Calculated properties

1. orthorhombic Hf4 Pd1 Ru3 in #47: r²SCAN mean Bader charge (Hf) 1.56 e, mean Bader charge (Ru) -1.61 e, mean Bader charge (Pd) -1.42 e
2. tetragonal Ga2 Pd5 Sc1 in #139: r²SCAN states at the Fermi level 0.23 per eV per atom